SbNS2F6 in C2/m, (100) face / r2SCAN+rVV10 / specific surface energy 0.17 J m-2
YZnAsO in P4/nmm, (103) face / r2SCAN+rVV10 (remark: may be polar) / specific surface energy 1.12 J m-2
Zn2Ti5N3 in R-3m, (10-11) face / r²SCAN / specific surface energy 1.96 J m-2
PrCu2Sn2 in I4/mmm, (116) face / r2SCAN+rVV10 / specific surface energy 1.08 J m-2
MnO(SeO4) in C2/c, (110) face / r²SCAN / specific surface energy 0.47 J m-2
AgInS2 in Pna2_1, (010) face / r²SCAN / specific surface energy 0.42 J m-2
TiPt8 in I4/mmm, (301) surface / r²SCAN / specific surface energy 1.86 J m-2
Ag2CdZn3Ga2S8 in P-4, (100) face / r2SCAN+rVV10 / specific surface energy 0.68 J m-2
SiSe in Pnma, (101) surface / r2SCAN+rVV10 / specific surface energy 0.16 J m-2
Zr4Zn2O in Fd-3m, (110) surface / r²SCAN / specific surface energy 1.84 J m-2
Cr5Se8 in C2/m, (20-1) face / r²SCAN / specific surface energy 0.48 J m-2
Bi4Te5S in R-3m, (10-17) surface / r2SCAN+rVV10 / specific surface energy 0.47 J m-2